First-principles data

compound, case, theory, net unpaired spin inside the atomic Voronoi polyhedron [electrons]
c-silicon, "complex formed by a substitutional C dopant and the Co interstitial, charge 0, spin 1/2, about C2v symmetry, nucleus: Si with 4 Si at 2.35 to 2.36 Å, 4.56 Å from the atom with the most spin, mean of 4 alike", PBEsol on HSE06 geometries, 0.013